Computed values

Compound; Case; Functional; Remark; log10(rate on oxidised TiN / rate on SiO2) at 250 °C; log10(rate on oxidised TiN / rate on SiO2) at 350 °C
TiN(111), with a full layer of O in the places of the next N, and H on one O in three versus amorphous SiO2 with 4.1 OH per nm²; initial uptake of Hf(NO3)4 with no inhibitor, precursor at 10 Pa; transition-state theory on rev-vdW-DF2//r²SCAN+rVV10 (no better than guessing on published processes); "this method missed its lab check on sticking probabilities; first steps on ideal surfaces, not a film's selectivity; one patch of a glass that a learned potential made; the slab has a lower form; this approach missed its lab check on selectivity; uptake on oxidised TiN is rough"; 0.6; 0.5